Simulation summary

According to rev-vdW-DF2, CH3C(CH3)NC(CH3)NC(CH2)CH2 on Cu(111) has a shortest bond from adsorbate C to surface Cu of 2.09 Å, a shortest bond from adsorbate N to surface Cu of 2.01 Å, a longest C-C bond length within the adsorbate of 1.51 Å and a longest C-N bond length within the adsorbate of 1.43 Å.